DFT results

Within r2SCAN+rVV10, the band of the twist of SiH2 bonded to C and Si (mixed with the rock of CH3 bonded to Si; bend of SiH bonded to three Si; one mode per cell) at the reacting site after the step SiH3CH3(g) → SiH2CH3* + H* (at two bonded surface atoms (bare Si and bare Si)) on otherwise hydrogen-covered silicon (110) face (simulation cell of 1.3 nm²) (remark: the product may have lower forms) is found to have a wave number (harmonic) of 609 cm^-1 and a harmonic wavenumber ν̃ of the deuterated analogue (D instead of H) of 443 cm^-1.
The band of the rock of CH3 bonded to Si (the highest in wavenumber of 3 such; 3 modes per cell) at the reacting site after the step O-H* + SiMe3(NMe2) → O-SiMe3* + HNMe2 on hydroxylated bixbyite-type In2O3(111) (3.4 bridging OH nm⁻²) (simulation cell of 1.8 nm²) was studied in PBEsol (remark: such values missed their lab check in r2SCAN+rVV10; the product may have lower forms), where its harmonic vibrational frequency (intensity-weighted average) equals 820 cm^-1.
H at an interstitial site neighboring a C-for-S substitution (H_{i}–C_{S}) in tungstenite (tungsten disulfide) (P6_3/mmc, No. 194) (2H polytype, at the measured lattice, charge -1, C3v symmetry, local vibrational mode: the 3rd highest of 4) was studied in r2SCAN, where its wave number within the harmonic approximation equals 656 cm^-1, its wavenumber ν̃ in the harmonic approximation for ²H on the defect's H site equals 631 cm^-1 and its ω_harm (¹²C → ¹³C at the defect's C) equals 633 cm^-1.
The band of the Si-O stretch of O bonded to Hf and Si (one mode per cell) at the reacting site after the step O-H* + SiMe2(NMe2)2 → O-SiMe2(NMe2)* + HNMe2 on hydroxylated monoclinic HfO2(-111), with 2.3 terminal OH and 2.3 bridging OH per nm² (1.3 nm² cell) was studied in PBEsol (remark: such values missed their lab check in r2SCAN+rVV10; the product may have lower forms), where its wave number (harmonic) equals 922 cm^-1.
The band of the bend of CH bonded to two C and Hf (mixed with the C-C stretch of CH bonded to two C and Hf; the highest in wavenumber of 6 such; 2 modes per cell) at the reacting site after the step O-Hf(C5H5)(NMe2)2* → O-HfH(C5H5)(NMe2)* + MeN=CH2 (earlier: HfCp(NMe2)3 binds at O-H and loses NMe2 as HNMe2) on OH-terminated α-cristobalite SiO2(101) with 4.9 single Si-OH groups per nm² (simulation cell of 1.6 nm²) was studied in PBEsol (remark: such values missed their lab check in r2SCAN+rVV10; the product may have lower forms), where its harmonic vibrational frequency (intensity-weighted average) equals 1423 cm^-1.
The band of the bend of NH bonded to Al and Hf (mixed with the rock of NH2 bonded to Al; the lower in wavenumber of 2 such; one mode per cell) at the reacting site after the step N-H* + Hf(NEtMe)4 → N-Hf(NEtMe)3* + HNEtMe on NH2/H-terminated AlN(10-10) (one NH2 on each surface Al, one H on each surface N) (simulation cell of 0.9 nm²) was studied in r2SCAN+rVV10 (remark: noisy force constants; the product may have lower forms), where its wave number (harmonic) equals 684 cm^-1.
A gain peak (mostly the antisymmetric C-H stretch of CH3 bonded to Si) in the infrared difference spectrum (after less before, reacting groups only, field normal to the surface, 20 cm-1 line width) of the step O-H* + SiMe3(NMe2) → O-SiMe3* + HNMe2 on Ge(100)-(2×1), with one OH and one H on each dimer, and every OH on the same side of the row (1.3 nm² cell) was studied in r2SCAN+rVV10 (remark: the product may have lower forms), where its wave number (harmonic) equals 3092 cm^-1.
H at an interstitial site (H_{i}) in beta-silicon nitride (P6_3/m, No. 176) (charge -1, Cs symmetry, local vibrational mode: the 3rd highest of 3, a bend or wag of H across its bonds to Si and Si) was studied in RPBE at r2SCAN's lattice, where its wave number within the harmonic approximation equals 1416 cm^-1.
The band of the Al-O stretch of OH bonded to two Al (mixed with the motion of the slab's own bonds; one mode per cell) at the reacting site after the step O-H* + SiCl4 → O-SiCl3* + HCl on hydroxylated α-Al2O3(0001) surface with 15.3 bridging OH groups per nm² (simulation cell of 1.4 nm²) was studied in r2SCAN+rVV10 (remark: such values missed their lab check in r2SCAN+rVV10; the product may have lower forms; less sure, as it couples to atoms that were held), where its wave number (harmonic) equals 682 cm^-1.
H at an interstitial site (H_{i}) in bixbyite yttrium oxide (charge -1, C3 symmetry, local vibrational mode: the 2nd highest of 2) was studied in PBEsol at r2SCAN's lattice, where its wave number within the harmonic approximation equals 964 cm^-1.
Within PBEsol at r2SCAN's lattice, H at an interstitial site neighboring a Ga-for-Hf substitution (H_{i}–Ga_{Hf}) in HZO (Pc, No. 7) (polar orthorhombic phase, Hf and Zr in alternate (001) planes, charge -2, C1 symmetry, local vibrational mode: the 3rd highest of 3) (remark: the structure may be metastable in r2SCAN) is found to have a wave number within the harmonic approximation of 1053 cm^-1.
The band of the symmetric Ru-F stretch of F bonded to three Ru (one mode per cell) at the reacting site after the step MoF6 → MoF5* + F* on adsorbate-free Ru(0001) (simulation cell of 1.0 nm²) was studied in PBEsol (remark: such values missed their lab check in r2SCAN+rVV10; the product may have lower forms), where its wave number (harmonic) equals 390 cm^-1.